| formula | case | theory | remark | transition-state Ru–C bond length for the bond being broken [Å] | magnitude of the TS imaginary frequency with the slab atoms held fixed [cm⁻¹] | Q_ads^TS (Bader, net) [e] | ZPVE correction to the forward barrier height [eV] |
|---|---|---|---|---|---|---|---|
| the reaction Ru(chd)(CO)2* → Ru(CO)2* + chd* on Ru(10-15) | chd: 1,3-cyclohexadiene | rev-vdW-DF2 | the barrier may be far too high, as the path may not begin at the reactant's lowest pose | 3.04 | 81 | -0.83 | -0.14 |